DFT results

| crystal | case | functional | remark | result |
|---|---|---|---|---|
| free-standing (111) slab of nonpolar orthorhombic (Pbcn) ZrO₂ with 5 cation layers | indexed on a 5.0 × 5.6 × 5.2 Å cell, with 4 H2O taken up on each face per 48 Å² cell | r2SCAN+rVV10 | not checked against measurements; the Pbcn crystal isn't quite a minimum | mean nearest-neighbor cation–anion distance in cation layer 1 from the surface (two-face average) 2.094 Å; mean nearest-neighbor cation–anion distance in cation layer 2 from the surface (two-face average) 2.096 Å; mean nearest-neighbor cation–anion distance in cation layer 3 from the surface (two-face average) 2.097 Å |
| free-standing (1̄01) slab of monoclinic (P21/c) HfO₂ with 8 cation layers | with 3 HF taken up on each face per 35 Å² cell | r2SCAN+rVV10 | not checked against measurements | mean nearest-neighbor cation–anion distance in cation layer 1 from the surface (two-face average) 2.098 Å; mean nearest-neighbor cation–anion distance in cation layer 2 from the surface (two-face average) 2.129 Å; mean nearest-neighbor cation–anion distance in cation layer 3 from the surface (two-face average) 2.125 Å; mean nearest-neighbor cation–anion distance in cation layer 4 from the surface (two-face average) 2.125 Å |